First-principles data

Task: estimate the r2SCAN ΔSCF on r2SCAN+rVV10 geometries result for a C atom (bonded to H and 2 N; C-N 1.31 to 1.37 Å) of intact adsorbed 1,2,4-triazole on dehydrated a-SiO2 (strained, exposed Si sites, 1.4 free OH nm⁻²) (adsorbed at a surface density of 0.69 × 10¹⁴ per cm²) (remark: its lab check passed, but had no case like this; one small patch, and a learned potential made the glass; the surface is metastable, as it has a lower form).
Answer: BE(C 1s) relative to E_vac of the surface prior to adsorption (single-line experimental calibration) 293.75 eV

Q: What does RPBE ΔSCF on r2SCAN+rVV10 geometries give for a C atom (bonded to H, 2 C and Ru; one of 5 alike) of intact adsorbed RuCpEt(CO)2 on Ru(0001) (clean surface) (adsorbed at a surface density of 0.99 × 10¹⁴ per cm²) (remark: its lab check passed, but had no case like this; at best metastable, as a reacted form is lower)?
A: The BE(C 1s) relative to the Fermi edge with single-line experimental calibration is 284.54 eV.